r²SCAN+rVV10 predicts that a surface Al atom (bonded to 3 O, and to Cl of the adsorbate; 0.2 Å below the adsorbate-free surface's top heavy atom) beside intact adsorbed AlCl3 on bare amorphous Al2O3 (coverage 0.90 per nm²) (remark: one small patch, and a learned potential made the glass; partly dissociated, with a bond stretched by over 18%; a bond of the surface opens) has a minimum bond distance r_min(Al–O) of 1.68 angstrom, a maximum Al–O bond length of 1.78 angstrom and a surface–adsorbate Al–Cl bond length of 2.29 angstrom.